Calculated properties

- potassium barium tin iodide (K₂BaSnI₆) (R3, #146), Cs incorporated on the K sublattice (site 1 of 2), substituted fraction x = 1/6: GGA-PBEsol substitutional energy -0.19 eV
- Ca-Pt-Ga compound Ca₃Pt₂Ga₉ (C2/m, #12), Ta incorporated on the Ca sublattice (16-fold site), substituted fraction x = 1/6: vdW-DF-C09 (remark: doubtful: it includes the strain energy of another functional's geometry) substitutional energy 3.41 eV
- beryllium zinc sulfide (BeZn₃S₄) (P4̄3m, #215), Ga incorporated on the Zn sublattice, substituted fraction x = 1/12: DFT-LDA (remark: doubtful: it includes the strain energy of another functional's geometry) substitutional energy 1.88 eV
- Ba3NF3 (P21/m), As substituting for N, 1 in 4: HSE substitutional energy -0.81 eV
- calcium rhodium arsenide (CaRh₆As₄) (P6̄m2, #187), Ge incorporated on the As sublattice (9-fold site), substituted fraction x = 1/12: MS0 (remark: doubtful: it includes the strain energy of another functional's geometry) substitutional energy -0.40 eV
- ordered Sc₀.₂In₀.₆Ga₀.₂N (R3m, #160), Al incorporated on the In sublattice (site 1 of 3), substituted fraction x = 1/9: GGA-PBEsol substitutional energy -2.86 eV
- Zr-Ni-Cu-Al compound Zr₃NiCu₂Al₃ (P31m, #157), Fe incorporated on the Cu sublattice, substituted fraction x = 1/6: DFT-LDA (remark: doubtful: it includes the strain energy of another functional's geometry) substitutional energy -0.25 eV
- ordered Sn₀.₂₅Si₀.₂₅Ge₀.₅ (R3m, #160), Bi incorporated on the Sn sublattice (site 2 of 2), substituted fraction x = 1/8: PET-OMAD-S (machine-learned potential) substitutional energy 0.66 eV
- Ru-Pt-Pd compound RuPt₉Pd₂ (P4/mmm, #123), Cu incorporated on the Pt sublattice (site 1 of 4), substituted fraction x = 1/18: r²SCAN substitutional energy -0.19 eV
- CaSnN2 (I-42d), C substituting for N, 1 in 16: DFT-LDA substitutional energy 4.20 eV
- zirconium aluminum nitride (Zr₃AlN) (Cmcm, #63), W incorporated on the Zr sublattice (15-fold site), substituted fraction x = 1/18: HSE substitutional energy 1.93 eV
- ordered Cd₀.₅Hg₀.₅S₀.₇₅Te₀.₂₅ (Pm, #6), Cu incorporated on the Hg sublattice (next to 3 S and 1 Te), substituted fraction x = 1/8: r²SCAN substitutional energy 0.30 eV
- titanium aluminum nitride (Ti₂AlN) (P6₃/mmc, #194), Bi incorporated on the Ti sublattice, substituted fraction x = 1/16: r²SCAN substitutional energy 5.46 eV
- tungsten titanium oxide (WTiO₄) (Pmc2₁, #26), F incorporated on the O sublattice (next to 2 W), substituted fraction x = 1/16: r²SCAN substitutional energy 0.87 eV
- ordered Mg₀.₂₅Cd₀.₂₅Zn₀.₅Te (Amm2, #38), In incorporated on the Zn sublattice, substituted fraction x = 1/8: r2SCAN+SOC (remark: doubtful: it includes the strain energy of another functional's geometry) substitutional energy 1.06 eV
- AlAsIn₆P₆ (P1, #1), Se incorporated on the P sublattice (site 4 of 6), substituted fraction x = 1/12: r2SCAN+rVV10 (remark: doubtful) substitutional energy 0.47 eV
- orthorhombic CuO₂Sr, Ca incorporated on the Sr sublattice, substituted fraction x = 1/8: SevenNet-l3i5 (machine-learned potential) substitutional energy -0.03 eV
- barium yttrium boride (BaYB₁₂) (Fm3̄m, #225), La incorporated on the Ba sublattice, substituted fraction x = 1/4: DFT-LDA (remark: doubtful: it includes the strain energy of another functional's geometry) substitutional energy -0.86 eV
- sodium cadmium arsenide (NaCd₄As₃) (R3̄m, #166), Bi incorporated on the Cd sublattice (4-fold site), substituted fraction x = 1/16: PET-OMAD-S (machine-learned potential) substitutional energy 0.77 eV
- TiSnSe4 (P-3m1), Hf substituting for Sn, 1 in 8: HSE06+D3(BJ) substitutional energy -2.74 eV
- Co-Ni-Cu compound Co₄NiCu (R3, #146), Rh incorporated on the Co sublattice (next to 6 Co, 3 Cu and 3 Ni), substituted fraction x = 1/16: r2SCAN+rVV10 substitutional energy -0.02 eV
- Fe-Co compound Fe₃Co₅ (P4mm, #99), Mo incorporated on the Fe sublattice (site 1 of 3), substituted fraction x = 1/12: r²SCAN substitutional energy 1.47 eV
- Ru-Pt-Ag-Al compound Ru₂Pt₅AgAl₇ (Cm, #8), Ge incorporated on the Al sublattice (site 4 of 7), substituted fraction x = 1/21: r²SCAN substitutional energy 0.67 eV
- Ca-Sc-Ti-Pt compound CaScTiPt₂ (I4̄m2, #119), Nb incorporated on the Sc sublattice, substituted fraction x = 1/5: AM05 (remark: doubtful: it includes the strain energy of another functional's geometry) substitutional energy 1.25 eV
- monoclinic O₄SiSr₂, Ru incorporated on the Si sublattice, substituted fraction x = 1/4: HSE substitutional energy 8.02 eV
- Bi₂GeTe₄ (R3̄m, #166), Ag incorporated on the Bi sublattice, substituted fraction x = 1/8: DFT-LDA (remark: doubtful: it includes the strain energy of another functional's geometry) substitutional energy 1.15 eV
- V6W5Mo (C2/m), Ta substituting for W (site 2 of 3), 1 in 10: OFR2 (remark: doubtful: it includes the strain energy of another functional's geometry) substitutional energy 0.28 eV
- SbScTe (I4/mmm, #139), Cl incorporated on the Te sublattice, substituted fraction x = 1/10: PET-MAD-S 1.6 (machine-learned potential) substitutional energy -0.98 eV
- Si (P2₁/m, #11), P on a lattice site (site 6 of 9), substituted fraction x = 1/36: MACE-MPA-0 (machine-learned potential) substitutional energy -0.03 eV
- TiS (P-6m2), N substituting for S, 1 in 18: MACE-MPA-0 (machine-learned potential) substitutional energy 1.16 eV
- cesium calcium cadmium oxide (Cs₂CaCd₂O₄) (C2/m, #12), N incorporated on the O sublattice (6-fold site), substituted fraction x = 1/12: BEEF-vdW (remark: doubtful: it includes the strain energy of another functional's geometry) substitutional energy 4.78 eV
- As₄BeCdSi₂ (I4̄, #82), Al incorporated on the Cd sublattice, substituted fraction x = 1/4: r²SCAN substitutional energy 0.27 eV